First-principles data

With HSE06, we obtain for neutral lithium in an interstitial position in monoclinic Rb3As2 (C2/c, monoclinic) (As-rich environment, 30 atoms per supercell) (remark: doubtful: it includes the strain energy of another functional's geometry) a defect formation energy of -0.38 eV.

Calculations on a neutral Y vacancy in YSO (Cmce) (36-atom cell, from the pure elements) with PET-OMat-S+D3(BJ) (machine-learned potential) yield a defect formation energy of 10.52 eV.

Calculations on a neutral vacant sulfur site (site 5 of 5) in trigonal Ti3S5Te (P3m1, trigonal) (36-atom supercell, referenced to the pure elements) with r2SCAN (remark: doubtful: it includes the strain energy of another functional's geometry) yield a defect formation energy of 2.92 eV.

With SevenNet-0 (machine-learned potential), we obtain for a neutral vacant silicon site (next to 2 Hf, 1 Mo, 9 Si and 2 W) in orthorhombic HfWMo2Si8 (Cmmm, orthorhombic) (24-atom supercell, referenced to the pure elements) (remark: doubtful: a label or description may not fit the structure that was computed) a defect formation energy of 1.11 eV.

Calculations on a neutral vacant germanium site (site 2 of 2) in monoclinic ordered Sn0.25Ge0.75Se2 (C2, monoclinic) (36-atom supercell, referenced to the pure elements) with HSE06 yield a defect formation energy of 2.52 eV.

With PBEsol, we obtain for neutral oxygen in an interstitial position in monoclinic NiCu3 (C2/m, monoclinic) (Ni-rich environment, 32 atoms per supercell) a defect formation energy of 0.37 eV.

With HSE06, we obtain for neutral interstitial thallium in cubic Fr2ScTlBr6 (Fm-3m, cubic) (30-atom supercell, referenced to the pure elements) (remark: doubtful: it includes the strain energy of another functional's geometry) a defect formation energy of 2.37 eV.

With r2SCAN+rVV10, we obtain for a neutral vacant boron site (site 4 of 4) in monoclinic GaB2P3 (Cm, monoclinic) (24-atom supercell, referenced to the pure elements) (remark: doubtful: the cell, or its vacuum, may be too small for this result) a defect formation energy of 2.43 eV.

With LDA, we obtain for neutral oxygen in an interstitial position in tetragonal V2W (I4/mmm, tetragonal) (V-rich environment, 27 atoms per supercell) (remark: doubtful: it includes the strain energy of another functional's geometry) a defect formation energy of -3.75 eV.

With PBEsol, we obtain for neutral antisite titanium on the germanium sublattice in natisite-type Na2TiGeO5 (36-atom supercell, referenced to the pure elements) a defect formation energy of -3.83 eV.

Calculations on a neutral vacant copper site (7-fold site) in trigonal Y2Cu2GeSn (P3m1, trigonal) (24-atom supercell, referenced to the pure elements) with r2SCAN yield a defect formation energy of 0.79 eV.

With vdW-DF2, we obtain for a neutral O interstitial in Sr2Au6Zn3 (R-3c) (44-atom cell, from the pure elements) (remark: doubtful: it includes the strain energy of another functional's geometry) a defect formation energy of -1.60 eV.

Calculations on a neutral Ba vacancy in BaOsO3 (Pm-3m) (35-atom cell, from the pure elements) with MACE-MPA-0 (machine-learned potential) yield a defect formation energy of 4.29 eV.

Calculations on a neutral Ga-on-In antisite (site 3 of 5) in In5Ga2P5As2 (Cm) (42-atom cell, from the pure elements) with r2SCAN+D3(BJ)-ATM (remark: doubtful: it includes the strain energy of another functional's geometry) yield a defect formation energy of -0.11 eV.

With r2SCAN, we obtain for a neutral vacant germanium site in orthorhombic TiSiGe (Fdd2, orthorhombic) (36-atom supercell, referenced to the pure elements) a defect formation energy of 2.05 eV.

Calculations on neutral antisite zirconium on the iridium sublattice in tetragonal Zr4IrGa (I422, tetragonal) (24-atom supercell, referenced to the pure elements) with LAK (remark: doubtful: it includes the strain energy of another functional's geometry) yield a defect formation energy of 3.39 eV.